Calculated properties

Crystal & Symmetry & System & Method & Remark & Isotropic hyperfine coupling constant of ¹⁷⁷Hf [MHz] & Dipolar ¹⁷⁷Hf hyperfine coupling constant T (A∥ = a$_{iso}$ + 2T) [MHz] \\
\hline
monoclinic HfO2 & P21/c & Sn on Hf's site next to Zr on Hf's site, charge -1, spin 1/2, about C1 symmetry, nucleus: Hf with 7 O at 2.06 to 2.23 Å, 4.0 Å from the atom with the most spin & r2SCAN on HSE06 geometries & this charge is never the stable one; the isotropic part lacks core polarization & 6.53 & 0.75 \\